When La1 O6 Sc2 Y1 (space group P4/mmm, tetragonal) is calculated with MACE-MPA-0 (machine-learned potential) (remark: without LO-TO splitting), the ω_max(Γ) is 796 cm-1.